1. Fe₂PtPdNi₂ [P4/mmm]: HSE06 hybrid DFT (remark: doubtful: the cells may be in different spin or electronic states, so their differences needn't come from the stated change) largest atomic spin magnetic moment 3.497 μ_B